{"compound": "C4H10Cl2N10Zn", "space_group": "C2/c", "method": "HISS", "calculated band gap [eV]": 6.35}
{"compound": "IrCo2NiAl4", "space_group": "R-3m", "method": "MS-B86bl", "remark": "doubtful: it includes the strain energy of another functional's geometry", "energy of formation [eV per atom]": -0.75}
{"compound": "Au8Ag3", "space_group": "C2/m", "method": "OFR2", "density of states within about 0.4 eV of the Fermi level [states/eV per atom]": 0.269}
{"compound": "W2MoS6", "system": "nanosheet", "method": "SCAN", "ionization potential [eV]": 6.06}